First-principles data

With rMS-RPBEl, we obtain for a Sb dopant on a Bi site in BiLa3Sn4 (space group I4/mcm) (substitution level 1/4) a density of states within about 0.4 eV of the Fermi level of 0.567 states/eV per atom.
With r2SCAN, we obtain for a Ta dopant on a Fe site in iron disilicide (FeSi2) (space group P4/mmm) (substitution level 1/8) a density of states within about 0.4 eV of the Fermi level of 0.379 states/eV per atom.
With PET-OMat-S (machine-learned potential), we obtain for Ge substituting for Sn in Ag3SnSe3 (space group R-3) (1 in 4) a substitution energy of 0.62 eV.
Calculations on TaAu5 (space group C2/m) with r2SCAN yield a formation energy of 0.01 eV per atom.
With optPBE-vdW, we obtain for neutral antisite Ti on the Pt sublattice in GaPt2Ti (space group Pmmn) (relative to the pure elements, supercell of 32 atoms) (remark: doubtful: it includes the strain energy of another functional's geometry) a formation energy of 0.79 eV.
Calculations on an Ir2NbSb2Y(110) slab (space group Pmn21) (8.0 Å thick) with HSE06 (remark: doubtful: it includes the strain energy of another functional's geometry) yield a surface energy of 1.91 J/m².
With HSE06, we obtain for a neutral S vacancy (site 3 of 3) in HgZn3S3Te (space group R3m) (32-atom cell) (remark: doubtful: the moment doesn't fit the electron count, so bands are partly filled on this k-mesh) a computed gap between filled and empty levels of 0.000 eV, a net spin moment of the cell of 0.739 μB and a largest spin moment on one atom of 0.117 μB.
With PBEsol, we obtain for a CoNiSi2Ti2(010) slab (space group Pmc21) (6.9 Å thick) a surface energy of 2.82 J/m².
With HSE06, we obtain for an ordered Cd0.2Hg0.2Zn0.6Te(010) slab (space group Cm) (6.6 Å thick) a computed smallest direct gap of 2.234 eV.
With r2SCAN, we obtain for Fe substituting for Co (next to 8 Co, 2 Mo and 2 Ti) in TiMoCo6 (space group P4/mmm) (1 in 24) (remark: doubtful: the cells may be in different spin or electronic states, so their differences needn't come from the stated change) a density of states within about 0.4 eV of the Fermi level of 0.750 states/eV per atom and a net spin moment of the cell of 15.61 μB.
With SevenNet-l3i5 (machine-learned potential), we obtain for BaF6V2 (space group P-31m) (remark: not the ground state) a shear modulus (Hill average) of 19.58 GPa, a Young's modulus (Hill average) of 53.11 GPa, an elastic constant C11 of 83.41 GPa, an elastic constant C12 of 49.22 GPa, an elastic constant C13 of 50.72 GPa and an elastic constant C33 of 85.65 GPa.
Calculations on a neutral vacancy on the O sublattice in double perovskite strontium gallium tantalate (space group Fm-3m) (simulation box of 40 atoms) with MS-PBEl yield a computed widest gap near the Fermi level of 2.644 eV and a computed gap between filled and empty levels of 2.644 eV.
Calculations on a Se dopant on a Te site in LiNaTe (space group Pnma) (substitution level 1/8) with HSE06 yield a computed widest gap near the Fermi level of 3.180 eV and a computed gap between filled and empty levels of 3.180 eV.
Calculations on Hf3NiRu2 (space group P4/mmm) with SevenNet-0 (machine-learned potential) yield a lowest optical phonon at the zone centre (negative if imaginary) of 48.51 cm⁻¹.
Calculations on Sn2Ge2BSi7 (space group Cm) (far pair) with r2SCAN-L (remark: doubtful: it includes the strain energy of another functional's geometry) yield an interaction energy of the pair (negative for attraction) of -0.179 eV.
With EAM (force field), we obtain for AuCuNi2 (space group P4mm) a shear modulus (Hill average) of 37.09 GPa, a Young's modulus (Hill average) of 100.8 GPa, an elastic constant C11 of 171.0 GPa, an elastic constant C12 of 74.43 GPa, an elastic constant C13 of 111.6 GPa and an elastic constant C33 of 139.4 GPa.
Calculations on a neutral vacancy on the Mo sublattice (next to 10 Mo and 4 Ta) in Mo2Ta (space group P4/mmm) (simulation box of 24 atoms) with r2SCAN yield a mean outward shift of the defect site's first shell of neighbours of -0.017 Å and a largest shift of a host atom of 0.061 Å.
With PBEsol, we obtain for ordered AgAlS0.5Te1.5 (space group C2) a hole mass (harmonic mean over directions) of 0.267 m_e, a shear modulus (Hill average) of 18.04 GPa, a Young's modulus (Hill average) of 48.67 GPa, a highest zone-centre vibration of the computed cell of 390.6 cm⁻¹, a Poisson's ratio (Hill average) of 0.349 and a longitudinal speed of sound in a polycrystal of 3.864 km/s.
Calculations on an AlTaTiW(110) slab (space group F-43m) (6.7 Å thick) with PBEsol yield a work function of 4.61 eV.
Calculations on a neutral vacancy on the Be sublattice (site 1 of 2) in BBe2H3O5 (space group P1) (simulation box of 33 atoms) with PBEsol+SOC yield a net spin moment of the cell of 2 μB, a largest spin moment on one atom of 0.409 μB and a largest orbital moment on one atom, in size of 0.002 μB.
With PBEsol, we obtain for Pd4PtTa2 (space group C2/m) a density of states within about 0.2 eV of the Fermi level of 0.532 states/eV per atom.
Calculations on a neutral vacancy on the Sn sublattice in CuNb2Sn (space group P4/mmm) (relative to the pure elements, supercell of 32 atoms) with PBEsol yield a formation energy of 3.43 eV.
Calculations on Mg4IrRhSn2 (space group P-6m2) with PBEsol yield a density of states within about 0.4 eV of the Fermi level of 0.390 states/eV per atom.
Calculations on a (001)-oriented film of BiBrMnSe2 (thickness ≈ 13 Å, Sb substituted for the outermost Bi) with r2SCAN yield a largest spin moment on one atom of 4.506 μB.